Computed values

At the PBEsol level, Ti2FeCo2 [Immm] (-2% strain applied along the [001] axis) shows an average volume per atom of 12.6 Å³ per atom.

At the PET-OMat-S+D3(BJ) (machine-learned potential) level, Sn6Ge5Si5 [P3m1] ((0001) biaxial strain, ε = +2%) shows an average volume per atom of 27.4 Å³ per atom.